First-principles data

ordered MgTe₀.₇₅Se₀.₂₅ in R3m; DFT-r2SCAN (remark: signs depend on the cell's orientation); second-order NLO tensor element d33 -9.52 pm/V; second-order NLO tensor element d22 -6.62 pm/V; second-order NLO tensor element d31 4.87 pm/V
Ta5GeB2 in I4/mcm; DFT-r2SCAN; 298 K rms displacement ⟨u_c²⟩^(1/2) of tantalum atoms 0.047 Å; √⟨u_⊥c²⟩ of Ta at 298 K 0.047 Å; 298 K rms displacement ⟨u_c²⟩^(1/2) of germanium atoms 0.055 Å; √⟨u_⊥c²⟩ of Ge at 298 K 0.052 Å; 298 K rms displacement ⟨u_c²⟩^(1/2) of boron atoms 0.065 Å; √⟨u_⊥c²⟩ of B at 298 K 0.068 Å
YAgW₂O₈ in P2/c; DFT-r2SCAN; vibrational free energy at 50 K 66 meV per atom; vibrational free energy at 100 K 64 meV per atom; vibrational free energy at 200 K 52 meV per atom; vibrational free energy at 298 K 32 meV per atom; vibrational free energy at 600 K -64 meV per atom; vibrational free energy at 1000 K -245 meV per atom
Ag2CdGeS4 in I-42m, holes; HSE06 with spin–orbit coupling; thermoelectric power (TEP) at 300 K with doping of 1e+18 per cubic centimetre 575 uV/K; thermoelectric power (TEP) at 300 K with doping of 1e+19 per cubic centimetre 379 uV/K; thermoelectric power (TEP) at 300 K with doping of 1e+20 per cubic centimetre 202 uV/K; thermoelectric power (TEP) at 300 K with doping of 1e+21 per cubic centimetre 84 uV/K